[DFT-PBEsol] (1 0 0)-oriented TmNi2P2 surface (I4/mmm, tetragonal), thickness t = 3.8 Å: work function = 3.91 eV
[DFT-PBEsol] Ti3IrO (Cmcm), (110) surface, 11.4 Å film (remark: doubtful: the cells may differ in a second way, such as a distortion that only some of them made, so their differences needn't come from the stated change): work function = 3.48 eV
[DFT-PBEsol] (11-20)-oriented Ag6Al surface (R-3, rhombohedral), thickness t = 11.3 Å: work function = 4.31 eV
[r2SCAN+SOC] (1 0 0)-oriented PdAg3 surface (Pmmn, orthorhombic), thickness t = 9.3 Å: work function = 4.57 eV
[DFT (LDA)] CaLa2Zn (Immm), (001) surface, 6.1 Å film: work function = 2.79 eV
[TM] 1T-Ta2CS2, 2D form, layer count 2: work function = 5.37 eV
[DFT-PBEsol] NiHfAs2, (100) thin film, ~10 Å thick, indexed on the ordered crystal's axes, outermost As replaced by Bi: work function = 3.93 eV
[HSEsol] (11-20)-oriented UHg2 surface (P6/mmm, hexagonal), thickness t = 10.1 Å: work function = 4.20 eV